{"formula": "α-cristobalite SiO₂(101) surface with 4.9 single silanol groups/nm²", "case": "reaction O-SiH2(NEt2)* + NH2 → O-SiH(NEt2)* + NH3 (hydrogen abstraction by a radical; following O-H* + SiH2(NEt2)2 → O-SiH2(NEt2)* + HNEt2; the grafted Si is bonded to one O of the surface), in-plane supercell area of 1.63 nm²", "xc": "r2SCAN+rVV10", "remark": "not checked against measurements; depends by tenths of an eV on whether the radical is hydrogen-bonded; depends on whether the radical takes a hydrogen bond", "E_act (adsorbed reactants → TS) [eV]": 0.08, "saddle-point energy relative to the reactant asymptote [eV]": -0.31, "reverse activation energy relative to the adsorbed products [eV]": 0.99, "overall ΔE‡ including the desorption step (greatest rise from any state to any that follows it) [eV]": 0.56}